Calculated properties

* Hf₂Ti₃N₄ [No. 164], P_N defect (site 2 of 2), on 1 of 16 sublattice sites: r2SCAN lattice constant a 3.130 Å, lattice constant c 12.54 Å, mean distance from the doped site to its 6 nearest neighbours 2.386 Å, change in volume per atom 3.171 %
* tetragonal lanthanum niobate, Hf_Nb defect, x_Hf = 25%: r2SCAN (remark: doubtful: two programs disagree under PBEsol) lattice constant c 11.54 Å, mean distance from the doped site to its 4 nearest neighbours 1.980 Å, change in volume per atom 0.194 %
* TiTaO₄ [No. 13]: r2SCAN+rVV10 net magnetic moment 0.17 μB per atom
* Cd₂GeAs₄ [No. 62]: HSE06 calculated widest gap near the Fermi level 0.673 eV, calculated gap between filled and empty levels 0.673 eV
* NaAgF₄ [No. 140], neutral Oᵢ defect, 24-atom supercell, referenced to the pure elements: PBEsol formation energy 1.92 eV
* Hf₂PdNiSi₂ [No. 160]: PBEsol elastic constant C33 279.0 GPa, elastic constant C44 73.79 GPa, Poisson's ratio (Hill average) 0.298, longitudinal speed of sound in a polycrystal 5.257 km/s, transverse speed of sound in a polycrystal 2.822 km/s, elastic Debye temperature 365.7 K
* VPt₈ [No. 139]: HSEsol calculated band gap 0.00 eV
* MgPb₂S₂Se [No. 156]: PET-OMat-S (machine-learned potential) (remark: without LO-TO splitting) highest zone-center phonon frequency 265 cm⁻¹
* In2Ga2PAs3 [Pm]: HSE06 calculated widest gap near the Fermi level 0.919 eV, calculated gap between filled and empty levels 0.919 eV
* TaSiP [No. 129]: PBEsol density of states within about 0.2 eV of the Fermi level 0.229 states/eV per atom, shear modulus (Hill average) 112.0 GPa, Young's modulus (Hill average) 280.8 GPa, elastic constant C11 330.6 GPa, elastic constant C12 119.2 GPa, elastic constant C13 96.27 GPa
* SrCuO₆I(11-20) [No. 149], t_film = 10.3 Å: PBEsol (remark: doubtful) surface energy 1.07 J/m²
* La₅Pt₂Sn [No. 69], K_La defect (3-fold site), on 1 of 20 sublattice sites: PBEsol substitution energy 1.48 eV
* Au₂Cu₁₃(100) [No. 2], t_film = 10.7 Å: AM05 density of states within about 0.2 eV of the Fermi level 0.270 states/eV per atom
* BeZnTeS [No. 8]: PBEsol formation energy -0.57 eV per atom
* ZrMo2O8 [C2/m]: evGW0@r2SCAN median energy of the optical transitions 8.643 eV
* ordered LaGa₀.₈Al₀.₂ [No. 123]: LDA density of states within about 0.4 eV of the Fermi level 0.656 states/eV per atom